r2SCAN+rVV10//rev-vdW-DF2 run on Mo(N(CH3)2)4 adsorbed on Mo(321) precovered with 5.4 CH3 per nm², periodic surface cell of 1.67 square nanometres (remark: the same calculation in rev-vdW-DF2 missed its lab check on clean surfaces; the layer rearranges into a higher form than its reference, and a lower one may exist; an adsorbed state may be short-lived; the search may have missed a lower arrangement of the layer) finished: weakening of adsorption relative to the clean surface (positive if weaker) = 2.24 eV
RPBE on r2SCAN+rVV10 geometries run on a shorted capacitor of wurtzite Al0.75Y0.25N (0001) between N-ended ZrN(111) electrodes, 8 cation planes thick, ordered alloy with zigzag chains of the rarer cation, rock-salt ZrN strained to fit the film, single domain (remark: the same calculation in r2SCAN+rVV10 missed its lab check; an electrode reconstructed; an interface reacted; includes any change in the interface's bonding) finished: electron barrier change ΔΦn upon polarization switching (away from the electrode minus toward it) = 0.77 eV
r2SCAN+rVV10 run on near-interface trivalent silicon (two Si back bonds, one O back bond), Al₂O₃ on Si(001), 0.6 Å into the Si from interface 2, the lower (001) face of Si against Al2O3, total charge 0, reaction: Si• + HCl → Si-Cl + H (remark: one path at one site in one model; the released atom ends up bonded, not free; an end point may not be fully relaxed; the path dips below its start; not checked against measurements) finished: EIS − E(DB⁰) − E(HCl, gas) = 0.34 eV
r2SCAN+rVV10 run on I-covered Ge(100) at 6.3 I atoms/nm², starting from the clean p(2×2) buckled-dimer surface, in-plane supercell area: 1.28 nm2 (remark: this method missed its lab check on level shifts) finished: valence band maximum of the slab's upper half relative to vacuum = -5.54 eV, lowest unoccupied eigenvalue of the upper half of the slab, aligned to the vacuum level = -4.41 eV
r2SCAN+rVV10 run on Si(100)-(2×1):H (one H per dimer atom), reaction Si-H* + W(NtBu)2(NMe2)2 → Si-NMe2* + WH(NtBu)2(NMe2) (ligand's swap with surface hydrogen), computational cell spanning 1.18 nm^2 (remark: so low a frequency is only rough) finished: transition-state ν_imag (lower bound) = 78 1/cm
HSE06 ΔSCF on r2SCAN+rVV10 geometries run on clean AlN(10-10), Cl atom (in Cl3Si; bonded to Si, and to Al of the surface; Cl-Si 2.14 Å, Cl-surface Al 2.42 Å) of the adsorbed product of the step Si2Cl6 → SiCl3* + SiCl3* (SiCl3 = trichlorosilyl), adsorption density 1.08 nm⁻² (remark: its lab check passed, but had no case like this; the product may have lower forms) finished: binding energy Eb of the chlorine 2p3/2 level with respect to the vacuum level of the surface without adsorbates (calibrated to one measured line) = 205.74 eV
r2SCAN on r2SCAN+rVV10 geometries run on BPSG dielectric containing three boron and two phosphorus atoms per 14 silicon atoms (represented by Si₂₈B₆P₄O₇₅), reaction B-O + H2S → B-SH + H-O of one molecule with one B-O bond, local geometry of one site picked for a low-energy final state: 1.36 Å bond from the attacked B (3 O ligands) to the leaving O (bound to 1 B and 1 Si, 149° apart) (remark: barely checked against measurements; the glass is a bond-switching model; probably about 0.2 eV too low, to judge by coupled cluster on molecules) finished: energy of the transition state with respect to the separated reactants (free molecule and glass) = 1.79 eV, barrier to reaction from the molecule's energetically most favourable state beside the bond = 1.79 eV
B3LYP-D4/C-PCM run on first intermediate for Si-Ge bond breaking with aqueous OH⁻ as the etching species (SiGe represented by the SiH₂(GeH₃)-GeH₃ cluster), 2 further explicit waters, etchant at 1 mol/L, associative path; at this point: adduct finished: Si–Ge_LG distance (LG: leaving group) = 2.389 Å, new Si–O bond length = 1.808 Å, entering group–reaction centre–leaving group bond angle = 94 deg
r2SCAN with half a core hole run on amorphous ternary oxide containing gallium and zinc in a mole ratio of 2 to 1, O atom (of those within 4 Å) whose 1s level changes most at an O vacancy (charge 0) (remark: such values missed their lab check; a learned potential made the glass; some sites include a lasting rearrangement of the glass) finished: arithmetic mean of the oxygen K-edge onsets of 32 sites (defined at 0.25 Mb, 1 eV spectral broadening, energy axis calibrated with the measured ZnO peak) = 532.31 eV, O K-edge onset (σ = 0.25 Mb, 1 eV broadening, calibrated to expt. ZnO peak, min. of 32 sites) = 531.16 eV, 32-site maximum of the O K-shell photoabsorption threshold Eth (0.25 Mb crossing, 1 eV smearing, calibrated to the experimental ZnO peak position) = 533.13 eV, standard deviation (1σ) of the O K-edge absorption onset over 32 sites = 0.50 eV, site-averaged oxygen K-edge X-ray absorption onset for the 11 atoms bound to 2 gallium and 1 zinc (taken at 0.25 Mb after 1 eV broadening and calibration to the experimental peak of ZnO) = 532.20 eV, 13-site average of the K-shell photoabsorption threshold Eth of O in 3-fold Ga coordination (0.25 Mb crossing, 1 eV smearing, calibrated to the experimental ZnO peak position) = 532.57 eV
r2SCAN on HSE06 geometries run on monoclinic zirconia, Sc_Zr–C_O complex, charge +1, spin 1, on the O site with 3 Zr at a mean 2.09 Å, about C1 symmetry, nucleus: Zr with 6 O at 2.10 to 2.23 Å and 1 C at 2.37 Å, 2.37 Å from the atom with the most spin (remark: the isotropic part is numerically unsure by about 3 MHz; the isotropic part lacks core polarization; in a test radical the isotropic part was over 25% off the all-electron value) finished: isotropic component of the ⁹¹Zr hyperfine tensor = -31.0 MHz
ωB97X-D3(BJ) run on gaseous GeMe3(dmp)⁺, doublet, rearranged, cation of: (3-dimethylaminopropyl)trimethylgermane finished: E_ZPE = 7.603 eV
HSE run on hexagonal lanthanum oxide, Ge_La–F_O complex, charge +1, spin 1/2, on the O site with 6 La at a mean 2.73 Å, about Cs symmetry, nucleus: La with 7 O at 2.34 to 2.70 Å, 3.48 Å from the atom with the most spin (remark: this charge is never the stable one; the isotropic part lacks core polarization) finished: ¹³⁹La A-tensor principal component (smallest in magnitude) = 14.8 MHz, intermediate-magnitude principal value of the ¹³⁹La hyperfine tensor = 15.2 MHz, lanthanum-139 principal hyperfine constant Azz (largest in magnitude) = 16.8 MHz